Formula, Symmetry, System, Theory, Remark, Result
MgAl2O4 spinel, "Fd-3m, No. 227", P_i, r²SCAN, this charge state isn't settled, "d_min(P–O), q = +3 1.58 Å; d_min(P–O), q = 0 1.62 Å; d_min(P–O), q = -1 1.68 Å"
rhombohedral BaTiO3, R3m, P on O's site, r²SCAN, -, "d_min(P–O), q = +7 1.52 Å; off-center displacement of P (charge state +7) 1.09 Å; d_min(P–O), q = +5 1.54 Å; off-center displacement of P (charge state +5) 1.55 Å; d_min(P–O), q = +3 1.63 Å; off-center displacement of P (charge state +3) 1.14 Å"